Simulation summary

- trigonal Li4B3N3Te2 (No. 150): HSE06 with spin-orbit coupling HSE06 band-gap energy (SOC included) 3.10 eV, VB-edge spin splitting Δ_v from HSE06 41 meV, Rashba parameter at the valence band maximum (HSE06) 0.22 eV Å, HSE06 VB-edge uniaxial spin fraction 100 %, HSE06 overall share of valence-band-edge spins along a single axis 100 %, CBM spin splitting (HSE06) 1 meV